{"formula": "Fr2RbGaF6", "sg": "No. 225", "case": "Ge_{Ga}, substitution level 1/4", "xc": "r2SCAN+D3(BJ)-ATM", "substitution energy [eV]": 3.35}
{"formula": "Sn3Ge5Se5Te3", "sg": "Cm", "case": "As substituting for Se (site 1 of 4), 1 in 10", "xc": "TM", "remark": "doubtful: it includes the strain energy of another functional's geometry", "substitution energy [eV]": 1.25}
{"formula": "V11Ru", "sg": "C2/m", "case": "W substituting for V (site 1 of 5), 1 in 22", "xc": "r2SCAN meta-GGA", "substitution energy [eV]": -0.04}
{"formula": "Ti4SiN2", "sg": "No. 63", "case": "C_{N}, substitution level 1/12", "xc": "r2SCAN meta-GGA", "substitution energy [eV]": 1.67}